Mn5Si [P4/mmm] by DFT (PBEsol) -> atomic volume 10.5 A^3/atom
Sc4CuAg5 [Cmmm] by MACE-MPA-0 (machine-learned potential) -> atomic volume 19.1 A^3/atom
ordered Mo0.5W0.5Co2Ni [Cmmm] by mBEEF -> atomic volume 11.2 A^3/atom
ordered In0.75Al0.25N [R-3m] by r2SCAN meta-GGA -> atomic volume 11.5 A^3/atom